DFT results

harmonic transition-state theory on r²SCAN+rVV10//rev-vdW-DF2 gives chlorine loss from adsorbed SiCl3OCH(CH3)2 (SiCl3OCH(CH3)2* → SiCl2OCH(CH3)2* + Cl*) on the Si/Ti-terminated C54-TiSi2(131) slab with bulk axes a < b < c (remark: the same calculation in rev-vdW-DF2 missed its lab check on barriers) a log10(k_1/s⁻¹), forward step, T = 200 °C of 10.6, a log10(k_1/s⁻¹), forward step, T = 300 °C of 10.9, a log10(k_1/s⁻¹), forward step, T = 400 °C of 11.2, a log10 of the reverse reaction rate per site in s⁻¹ at unit coverages and 300 °C of -9.4 and a log10 of the reaction probability per gas-surface collision at 300 °C of 0.0.
harmonic transition-state theory on rev-vdW-DF2 gives the reaction Rh(CH2CHCHCH2)(Cp)* + O* → Rh(Cp)* + CH2CHCHCH2O* on Rh(211) (remark: this method missed its lab check on barriers; the path may rise further; a much lower path may exist; only an estimate, as no saddle converged) a log10 of the forward rate constant in s⁻¹ at 200 °C, per site at unit coverages of -7.4, a log10 of the forward rate constant in s⁻¹ at 300 °C, per site at unit coverages of -3.9, a log10 of the forward rate constant in s⁻¹ at 400 °C, per site at unit coverages of -1.5 and a log10 of the reverse reaction rate per site in s⁻¹ at unit coverages and 300 °C of -7.6.
harmonic transition-state theory on r²SCAN+rVV10//rev-vdW-DF2 gives the H-transfer step from adsorbed CH2CH2OH to the Ir(111) surface, CH2CH2OH* → CHCH2OH* + H* (remark: the same calculation in rev-vdW-DF2 missed its lab check on barriers) a log10(k_1/s⁻¹), forward step, T = 200 °C of 9.9, a log10(k_1/s⁻¹), forward step, T = 300 °C of 10.5, a log10(k_1/s⁻¹), forward step, T = 400 °C of 10.8 and a log10 of the reverse reaction rate per site in s⁻¹ at unit coverages and 300 °C of 7.6.
harmonic transition-state theory on rev-vdW-DF2 gives the I-transfer step from adsorbed Al(CH3)I2 to the Mo(111) surface, Al(CH3)I2* → Al(CH3)I* + I* (remark: this method missed its lab check on barriers) a log10(k_1/s⁻¹), forward step, T = 200 °C of 11.4, a log10(k_1/s⁻¹), forward step, T = 300 °C of 11.5, a log10(k_1/s⁻¹), forward step, T = 400 °C of 11.6, a log10 of the reverse reaction rate per site in s⁻¹ at unit coverages and 300 °C of 6.4 and a log10 of the reaction probability per gas-surface collision at 300 °C of 0.0.